Computed values

The etch step O3(g) → O (on 1 S) + O2 (near the surface, with no covalent bond to it) (O3 breaking its O-O bond) on monolayer WS2 (1.39 nm² cell) was studied in r2SCAN+rVV10, where its ZPE correction to E_a (from the adsorbed state) equals -0.05 eV, its ΔZPE of the transition state relative to the separated reactants equals -0.01 eV and its zero-point energy contribution to the adsorption energy prior to reaction equals 0.04 eV. The etch step (*N)3SiF + HF(g) → (*N)2SiF2 + *NH (HF breaking the Si-N back bond) on amorphous Si3N4 functionalized with NH2 (4.3/nm²) and NH (4.3/nm²) (at the Si that starts bonded to F at 1.61, N at 1.74, N at 1.74 and N at 1.75 Å, whose 1.75 Å bond breaks, 1.16 nm² cell) was studied in r2SCAN+rVV10 (remark: a proton is already shared or passed in the adsorbed state; one patch of a glass that a learned potential made; one site of one small amorphous model; the surface is metastable, as it has a lower form), where its barrier ZPE correction (referenced to the adsorbed initial state) equals -0.05 eV and its zero-point contribution to the adsorption energy of the reactant equals 0.08 eV. Within r2SCAN+rVV10, the etch step (*P)2(*PH)GaBr → the surface without it + GaBr(g) (GaBr leaving; once the site has reacted with 1 HBr) on bare GaP(110) surface (1.25 nm² cell) (remark: a structure isn't fully relaxed; it's only for a move to another site; its electronic state is in doubt; the saddle may be that of another motion) is found to have a zero-point vibrational energy correction to the activation barrier of -0.07 eV. The reaction H(g) + CH3* → CH2* + H2(g) (abstraction by a radical) at a surface C atom on otherwise H-covered diamond(110) (a neighbouring C bears H, 1.07 nm² cell) was studied in r2SCAN+rVV10, where its zero-point vibrational contribution to the activation energy out of the adsorbed precursor state equals -0.11 eV, its ZPE(TS) − ZPE(separated reactants) equals -0.05 eV, its ZPE contribution to the adsorption energy of the precursor state before reaction equals 0.06 eV and its ΔE_ZPE of the overall reaction, from separated reactants to separated products equals -0.10 eV. Within r2SCAN+rVV10, the etch step (*Ge)2(*GeH)Si(OH) + H2O(g) + H2O(g) → (*Ge)2Si(OH)2 + *GeH2 + H2O(g) (H2O breaking the Si-Ge dimer bond, with a second H2O as the proton's relay) on dimerized Si0.5Ge0.5(100) with OH at the Si end and H at the Ge end of each dimer, on alternating sides of the row (at the Si that starts bonded to O at 1.66, Ge at 2.39, Ge at 2.39 and Ge at 2.46 Å, whose 2.46 Å bond breaks, 1.22 nm² cell) (remark: one random arrangement of the alloy) is found to have a barrier ZPE correction (referenced to the adsorbed initial state) of -0.05 eV, a ΔZPE (separated reactants → TS) of 0.15 eV, a zero-point energy correction to the co-adsorption energy of the two reactant molecules of 0.20 eV and a ZPE contribution to the overall reaction energy (reactants and products both separated) of 0.01 eV. The ligand transfer F* + AlCl3 → Cl* + AlFCl2, which hands Cl to the added Zr atom (originally bonded to 6 F) on β-ZrF4(100) with one extra ZrF4 unit (1.54 nm² cell) was studied in r2SCAN+rVV10, where its ZPE correction to E_a (from the adsorbed state) equals 0.01 eV, its ΔZPE of the transition state relative to the separated reactants equals 0.06 eV, its zero-point energy contribution to the adsorption energy prior to reaction equals 0.05 eV and its zero-point contribution to the reaction energy with reactants and products both at infinite separation equals 0.00 eV. Within r2SCAN+rVV10, the reaction O-H* + O-AlMe2* → (O)2AlMe* + CH4 (later ligand exchange; following O-H* + AlMe3 → O-AlMe2* + CH4; the grafted Al is bonded to one O and one OH of the surface) on OH-covered a-Ta2O5 with 4.7 OH nm⁻² (1.27 nm² cell) (remark: one patch of a glass that a learned potential made) is found to have a ZPVE correction to the activation barrier of -0.09 eV and a zero-point energy correction to the reaction energy to the separated products of -0.02 eV. Within r2SCAN+rVV10, the etch step (*Ge)GeH3 → *GeH + GeH2(g) (GeH2 leaving) on Ge(111), with one H on each top Ge atom (1.25 nm² cell) (remark: the saddle covers only part of the step) is found to have a ZPE correction to E_a of -0.09 eV. Within r2SCAN+rVV10, the ligand transfer F* + Sn(CH3)4 → CH3* + SnF(CH3)3, which hands CH3 to a top Li atom (originally bonded to 5 F) on LiF (100) (1.18 nm² cell) is found to have a ZPE correction to E_a (from the adsorbed state) of -0.01 eV, a ΔZPE of the transition state relative to the separated reactants of -0.02 eV, a zero-point energy contribution to the adsorption energy prior to reaction of 0 eV and a zero-point contribution to the reaction energy with reactants and products both at infinite separation of -0.06 eV. Within r2SCAN+rVV10, the ligand transfer F* + CH3COOH → CH3COO* + HF, which hands CH3COO to a top Si atom (originally bonded to 3 O and 1 F) on SiO2(101) (α-cristobalite) with 4.9 F nm⁻² (1.63 nm² cell) is found to have a ZPE correction to E_a (from the adsorbed state) of -0.06 eV, a ΔZPE of the transition state relative to the separated reactants of -0.02 eV, a zero-point energy contribution to the adsorption energy prior to reaction of 0.04 eV and a zero-point contribution to the reaction energy with reactants and products both at infinite separation of -0.09 eV. The reaction O-H* + Mn(EtCp)2 → O-Mn(EtCp)* + EtCpH (first ligand exchange) on hydroxylated monoclinic HfO2(-111), with 2.3 terminal OH and 2.3 bridging OH per nm² (1.31 nm² cell) was studied in r2SCAN+rVV10 (remark: crowded by its periodic images), where its zero-point vibrational contribution to the activation energy out of the adsorbed precursor state equals -0.16 eV. The reaction PH2C(CH3)3(g) → PHC(CH3)3* + H* (dissociative adsorption; PHC(CH3)3 goes to the In atom and H to the Sb atom) at two bonded surface atoms (bare In and bare Sb) on clean InSb(110) (1.80 nm² cell) was studied in r2SCAN+rVV10, where its zero-point vibrational contribution to the activation energy out of the adsorbed precursor state equals -0.13 eV, its ZPE(TS) − ZPE(separated reactants) equals -0.11 eV, its ZPE contribution to the adsorption energy of the precursor state before reaction equals 0.02 eV and its ZPE correction to the reaction energy, separated reactants → product equals -0.06 eV. The etch step (*NH)2(*O)Si(OH) + HF(g) + NH3(g) → (*NH)2SiF(OH) + *OH + NH3(g) (HF breaking the Si-O back bond, with NH3 as the proton's relay) on amorphous Si2N2O terminated with 1.7 NH2, 3.4 OH and 3.4 NH groups per nm² (at the Si that starts bonded to O at 1.62, O at 1.66, N at 1.70 and N at 1.73 Å, whose 1.66 Å bond breaks, 1.18 nm² cell) was studied in r2SCAN+rVV10 (remark: a proton is already shared or passed in the adsorbed state; one patch of a glass that a learned potential made; one site of one small amorphous model; the surface is metastable, as it has a lower form), where its barrier ZPE correction (referenced to the adsorbed initial state) equals 0.05 eV and its zero-point energy correction to the co-adsorption energy of the two reactant molecules equals 0.22 eV. The reaction SiH2Cl2(g) + H* → SiH2Cl* + HCl(g) (exchange with a surface group; the molecule's Cl atom bonds to the surface group's H atom, and the rest of the molecule stays on the surface) at a surface N adatom on H-passivated GaN(0001) (2×2) surface with N adatoms (1.05 nm² cell) was studied in r2SCAN+rVV10 (remark: the saddle covers only a later part of the step; the saddle may be that of another motion), where its ΔZPE‡ from the initial state of the path equals -0.14 eV and its ZPE(TS) − ZPE(separated reactants) equals -0.09 eV. The reaction AlMe2Cl → AlMeCl* + Me* (dissociative adsorption) on bare TiN(100) surface (1.16 nm² cell) was studied in r2SCAN+rVV10 (remark: its electronic state is in doubt), where its zero-point vibrational contribution to the activation energy out of the adsorbed precursor state equals -0.04 eV, its ZPE(TS) − ZPE(separated reactants) equals 0.02 eV, its ZPE contribution to the adsorption energy of the precursor state before reaction equals 0.07 eV and its ZPE correction to the reaction energy, separated reactants → product equals 0.03 eV. The reaction Ga(C2H5)3(g) → Ga(C2H5)2* + C2H5* (dissociative adsorption; Ga(C2H5)2 goes to the As atom and C2H5 to the In atom) at a threefold atom at the trench's edge and the dimer atom that it bears (bare In and bare As) on clean InAs(001)-β2(2×4) (2.96 nm² cell) was studied in r2SCAN+rVV10, where its zero-point vibrational contribution to the activation energy out of the adsorbed precursor state equals 0.00 eV, its ZPE(TS) − ZPE(separated reactants) equals 0.01 eV, its ZPE contribution to the adsorption energy of the precursor state before reaction equals 0.01 eV and its ZPE correction to the reaction energy, separated reactants → product equals 0.02 eV.